compound	space group	theory	result	lab value
Hg<sub>3</sub>Te<sub>2</sub>S	Cc	r²SCAN+rVV10	density 7.84 g/cm³; energy above competing phases 27 meV/atom; cohesive energy 1.88 eV/atom; states at Fermi level 0.01 per eV per atom	-
TiPtZn2	Cmcm	r2SCAN meta-GGA	density 10.48 g/cm³; energy above competing phases 22 meV/atom; cohesive energy 3.91 eV/atom; states at Fermi level 0.38 per eV per atom	-
Na2Ag5Zn5	Pmmm	r2SCAN meta-GGA	density 6.88 g/cm³; energy above competing phases 18 meV/atom; cohesive energy 2.05 eV/atom; states at Fermi level 0.33 per eV per atom	-
Ca<sub>2</sub>LaGe<sub>4</sub>	Immm	r2SCAN meta-GGA	density 5.00 g/cm³; energy above competing phases 36 meV/atom; cohesive energy 4.10 eV/atom; states at Fermi level 0.44 per eV per atom	-
α-K<sub>2</sub>Hg<sub>3</sub>Ge<sub>2</sub>S<sub>8</sub>	-	r2SCAN meta-GGA	density 4.52 g/cm³; energy above competing phases -19 meV/atom; cohesive energy 2.96 eV/atom	density 4.674 g/cm³ (α, orthorhombic, from X-ray cell)
Gd<sub>3</sub>LuMo<sub>6</sub>O<sub>24</sub>	P1	r2SCAN meta-GGA	density 5.79 g/cm³; energy above competing phases 3 meV/atom; cohesive energy 6.18 eV/atom	-
BaCuIn<sub>3</sub>	I4mm	r²SCAN+rVV10	density 6.99 g/cm³; cohesive energy 3.28 eV/atom; states at Fermi level 0.392 per eV per atom	-
Sc<sub>3</sub>Co<sub>7</sub>B<sub>2</sub>	P6<sub>3</sub>/mmc	r2SCAN meta-GGA	density 6.59 g/cm³; energy above competing phases 37 meV/atom; cohesive energy 5.13 eV/atom; states at Fermi level 0.57 per eV per atom	-